Computed values

Calculations on (C10H10N2I)(PF6) in C2/m with r²SCAN+rVV10 (remark: has imaginary modes; without LO-TO splitting) yield a highest zone-center phonon of 3233 cm-1.